Task: estimate the DFT (PBEsol) result for Ba₃ZnSe₄ (No. 167).
Answer: density ρ 5.258 g cm⁻³, mean nearest-neighbour distance 2.828 angstrom, cell length a 9.443 angstrom, unit-cell edge length c 19.46 angstrom and average distance from the Se site to its first coordination shell 2.991 angstrom

Task: estimate the DFT (PBEsol) result for CaPdAgSn2 (I-4m2).
Answer: electronic density of states near the Fermi level (within about 0.2 eV) 0.468 states/eV per atom